Calculated properties

Within PET-OMAD-S (machine-learned potential), Mg1 Pb1 S1 Se1 (space group R3m, no. 160) is found to have an elastic constant C44 of 39.60 GPa, a Poisson's ratio (Hill average) of 0.275, a longitudinal speed of sound in a polycrystal of 4.012 km/s, a transverse speed of sound in a polycrystal of 2.236 km/s and an elastic Debye temperature of 261.2 K.
Ge2 Pb3 Se2 Te3 (space group Imm2, no. 44) was studied in GGA-PBEsol, where its volume equals 28.7 Å³/atom.
Within r²SCAN, CaBr2 (space group Fm-3m) is found to have a mean electronic relative permittivity of 3.342, a long-wavelength refractive index (mean over directions) of 1.828 and a birefringence (extraordinary less ordinary index) of 0.000.
Within PET-OMAD-S (machine-learned potential), PdTe5 (space group P2/m) is found to have an energy of formation of -0.16 eV/atom.
B4 Ca2 Fe4 N1 O1 (space group Cmmm, no. 65) was studied in r²SCAN, where its energy of formation equals -0.66 eV/atom.
Br1 C2 N2 Rb1 (space group C2/m, no. 12) ((001)-plane biaxial strain: -0.75%) was studied in G0W0+BSE, where its binding energy of the lowest direct exciton equals 3.086 eV, its energy of the lowest bright exciton equals 6.210 eV and its refractive index at 589 nm with excitons equals 1.563.
ordered AlP0.25As0.25Sb0.5 (space group I-4, no. 82) was studied in PET-MAD-S 1.6 (machine-learned potential), where its volume equals 25.3 Å³/atom.
La3 Na3 S3 Se1 Te2 (space group Cm, no. 8) was studied in GGA-PBEsol, where its lowest optical phonon at the zone centre (negative if imaginary) equals 54.75 cm⁻¹, its mean electronic relative permittivity equals 6.327 and its long-wavelength refractive index (mean over directions) equals 2.515.
Al3 As1 P2 (space group P3m1, no. 156) (-0.75% strain applied along the [1-100] axis) was studied in GFN1-xTB (tight binding), where its energy relative to the unstrained cell equals 0.356 meV/atom and its uniaxial stress, positive in tension equals -0.711 GPa.
Within rVV10, ordered AlSeCl0.5Br0.5 (space group Cm, no. 8) is found to have a lowest optical phonon at the zone centre (negative if imaginary) of 42.94 cm⁻¹.
Within GGA-PBEsol, Co1 Ir1 La1 Ti2 (space group Cmcm, no. 63) is found to have a longitudinal speed of sound in a polycrystal of 4.452 km/s, a transverse speed of sound in a polycrystal of 1.926 km/s and an elastic Debye temperature of 246.1 K.
Be1 Cd3 Te4 (space group Cm, no. 8) was studied in PET-OMAD-S (machine-learned potential), where its bulk modulus equals 43 GPa.